Calculated properties

DFT (r2SCAN) gives Cu3Ni [I4/mmm] a phonon-limited resistivity at 300 K of 2.3 μΩ cm. In experiments on Cu0.75Ni0.25 (alloy, Fm-3m), the resistivity is 30.6 μΩ cm (polycrystal, 293 K, annealed, nominal composition).